Calculated properties

1. LiH (space group R3m): r²SCAN lattice parameter a 2.788 angstrom, c 14.62 angstrom, ρ 0.805 g/cm³, mean distance to the closest neighbouring atom 1.997 angstrom, shortest Li nearest-neighbour distance 1.989 angstrom, distance from Li to its farthest first-shell neighbor 2.077 angstrom [experiment: LiH (Fm-3m): density = 0.776 g/cm³ (single crystal, 298 K, natural Li isotopes)]